Computed values

orthorhombic Be₂MgSe₃ in Cmc2₁, #36 was studied in r2SCAN+rVV10, where its mass per unit volume equals 3.93 g/cm3, its formation energy with respect to competing phases equals 39 meV/atom and its E_coh equals 4.03 eV atom⁻¹.